First-principles data

r2SCAN+U run on KBaFeWO5F (space group C2) finished: largest atomic moment = 3.43 μB, magnetisation = 0.00 T, lead of parallel spins over the best other order = -5 meV per magnetic atom
r2SCAN+U run on NbMoO4 (space group P212121), gap: own, wavelength: 589, thickness: 30 finished: computed height of the onset of absorption above the band gap = 0.03 eV, computed Kane energy of the transition across the least direct gap = 0.10 eV, refractive index at 589 nm = 2.58, birefringence at 589 nm = 0.166
Boltzmann equation in PET-MAD, on a structure that the potential relaxed and DFT didn't run on orthorhombic Pb2Sb2O7 (space group Ima2), temperature: 300 finished: mean lattice thermal conductivity at 300 K by the Boltzmann equation in a learned potential = 1.48 W/(m K), lattice thermal conductivity in its best direction at 300 K by the Boltzmann equation in a learned potential = 1.55 W/(m K), lattice thermal conductivity in its worst direction at 300 K by the Boltzmann equation in a learned potential = 1.41 W/(m K), ratio of the best direction's lattice thermal conductivity to the worst's at 300 K by the Boltzmann equation in a learned potential = 1.11, mean lattice thermal conductivity with one isotope of each element at 300 K by the Boltzmann equation in a learned potential = 1.48 W/(m K), mean width of the phonons, as a share of their frequency, at 300 K by the Boltzmann equation in a learned potential = 3.68 %
r2SCAN+U run on LiMoO2 (space group R-3m) finished: volume = 10.2 Å³/atom
r2SCAN meta-GGA run on KNbS2 (space group R3m), (0001) surface (remark: may be polar) finished: surface energy = 0.55 J/m2
Boltzmann equation in the hybrid HSE06 run on CsNiO2 (space group C2/m), temperature: 300 (remark: without scattering by spins) finished: mean lattice thermal conductivity at 300 K by the Boltzmann equation in HSE06 = 3.65 W/(m K), lattice thermal conductivity in its worst direction at 300 K by the Boltzmann equation in HSE06 = 0.70 W/(m K), ratio of the best direction's lattice thermal conductivity to the worst's at 300 K by the Boltzmann equation in HSE06 = 13.59
r2SCAN meta-GGA run on Sc2TeSe (space group R3m), (01-15) surface finished: surface energy = 0.61 J/m2
r2SCAN+rVV10 run on SiSF8 (space group P-4), (101) surface finished: surface energy = 0.07 J/m2